Simulation summary

When Ca3Ir7B2 [R-3m] is calculated with DFT-r2SCAN, the absorptive part of the interband relative permittivity at 0.5 eV is 90, the absorptive part of the interband relative permittivity at 0.75 eV is 68, the absorptive part of the interband relative permittivity at 1 eV is 68, the absorptive part of the interband relative permittivity at 1.25 eV is 61, the absorptive part of the interband relative permittivity at 1.5 eV is 46 and the absorptive part of the interband relative permittivity at 2 eV is 25.